## SiH3SiH2 adsorbed on Ni/Si-terminated NiSi(111) precovered with 1.9 Me-amd per nm², 1.54 nm² cell, Me-amd: N,N'-dimethylacetamidinate
rev-vdW-DF2 results
remark: the layer rearranges into a higher form than its reference, and a lower one may exist; the search may have missed a lower arrangement of the layer
q_ads (Bader): -0.19 e
Δφ on adsorption: -0.25 eV
highest harmonic vibrational frequency of the adsorbate: 2147 cm⁻¹

## adsorbed Si2H6 on the Si-terminated tetragonal-phase MoSi2(112) slab with a preadsorbed PF3 coverage of 4.0 nm⁻², 1.24 nm² cell
rev-vdW-DF2 results
remark: the surface itself rearranges; the layer rearranges into a lower form than its reference; an adsorbed state may be short-lived; the layer has a lower arrangement that the search missed; the search may have missed a lower arrangement of the layer
q_ads (Bader): 0.10 e
Δφ on adsorption: -0.41 eV
highest harmonic vibrational frequency of the adsorbate: 2200 cm⁻¹